Computed values

Calculations on AgAu5Zn3Ga6 (space group P-62m) (close pair) with HSE yield an electronic density of states near the Fermi level (within about 0.4 eV) of 0.314 states/eV per atom.

Calculations on Ir2CoGa4 (space group R-3m) with HSE yield an electronic density of states near the Fermi level (within about 0.4 eV) of 0.395 states/eV per atom.

With r²SCAN, we obtain for Cu substituting for Fe (8-fold site) in eta-Fe5Si3 (substituted fraction x = 1/20) an electronic density of states near the Fermi level (within about 0.4 eV) of 0.642 states/eV per atom, a spin polarization near EF of -56.88 %, a total spin magnetic moment of the cell of 34.8 Bohr magnetons and a highest spin moment of any atom of 2.259 Bohr magnetons.

With r2SCAN-L, we obtain for Ni8InSn2 (space group Immm) an electronic density of states near the Fermi level (within about 0.4 eV) of 0.921 states/eV per atom.